First-principles data

formula, space group, case, method, result
GaCo2Fe, "Fm-3m, cubic", at a pressure of 1.5 GPa, PBEsol+DMFT, largest lasting moment of a d shell in the paramagnet 2.586 μB; largest instantaneous moment of a d shell 2.790 μB
Al2AgCo, "Fm-3m, cubic", at a pressure of 5 GPa, r2SCAN, lattice constant a 5.949 Å; density 6.965 g/cm³; mean distance to the nearest neighbour 2.576 Å; shortest distance from Al to its first shell of neighbours 2.576 Å; longest distance from Al to its first shell of neighbours 2.576 Å; change in volume -3.062 %